compound & system & method & remark & result \\
\hline
amorphous HfO$_{2}$ with 6.7×10¹⁴ OH/cm² & reaction Hf(NMe2)4 → HfC8H24N4(H)* (in which the surface's O-H bond parts, with what it took from the surface in brackets; Hf(NMe2)4 = tetrakis(dimethylamido)hafnium) at a full inhibitor layer of hexanethiol (bound by HexSH + OH* → C6H13S* + H2O; 4.2 per nm²), less one molecule per cell,, slab cell with a surface area of 1.19 nm² & r2SCAN+rVV10 & not checked against measurements; one patch of a glass that a learned potential made; the reference layer relaxed to a lower form & ΔE$_{r}$ for forming the adsorbed products from the non-interacting reactants -1.11 eV \\
the reaction MoOI3* → MoOI2* + I* on Mo(110) precovered with 14.3 Si per nm² & 1.12 nm² cell & RPBE//rev-vdW-DF2 & this method puts whole depositions too far uphill; the surface itself rearranges & reaction energy with each species adsorbed separately 0.24 eV \\